the aqueous equilibrium [Zr(OH)4(H2O)2] + C4H6O6 ⇌ [Zr(C4H3O6)(OH)(H2O)3] + 2 H2O, ligand, in any protonation state: L-tartrate / PBE0-D3(BJ)/SMD//B3LYP-D4 with no outer waters (remark: not checked against measurements, and ωB97M-V/SMD's mean absolute error on binding constants is 8.1 log units) / log10 of the equilibrium constant at 25 °C 10.9
[VO(OH)3](aq) + C2H2O4 ⇌ [VO(C2O4)(OH)(H2O)2](aq), ligand, in any protonation state: oxalate / r2SCAN-D4/SMD//B3LYP-D4 with 12 explicit outer waters (remark: not checked against measurements, and ωB97M-V/SMD's mean absolute error on binding constants is 1.8 log units) / log10 of the equilibrium constant at 25 °C 4.1
solution-phase reaction C2H6O2 + [SiO2(OH)2]²⁻ → H2O + [SiO2(C2H5O2)(OH)]²⁻ (solvent: water), ligand, in any protonation state: ethylene glycol / PBE0-D3(BJ)/SMD//B3LYP-D4 with no outer waters (remark: not checked against measurements, and ωB97M-V/SMD's mean absolute error on binding constants is 8.1 log units) / log10 of the equilibrium constant at 25 °C 2.2
solution-phase reaction C6H6O2 + [MoO4]²⁻ → H2O + [MoO3(C6H4O2)]²⁻ (solvent: water), ligand, in any protonation state: catecholate / ωB97M-V/C-PCM//B3LYP-D4 with no outer waters (remark: not checked against measurements, and ωB97M-V/SMD's mean absolute error on binding constants is 8.1 log units) / log10 of the equilibrium constant at 25 °C 4.0